Computed values

Formula & Case & Theory & Remark & Binding energy (positive if bound) relative to 2 separate atoms of interstitial H 3.9 Å into the amorphous SiO2 (Fermi level at the VBM of GaN) [eV] \\
\hline
near-interface O vacancy complexed with 2 H atoms for SiO2 on the polar faces of GaN & interface 1, GaN (0001) (Ga face)/amorphous SiO2, d = 0.7 Å into the SiO2 & HSE & one site in one model; the passivant doesn't stay bonded at the defect; not checked against measurements & -3.19 \\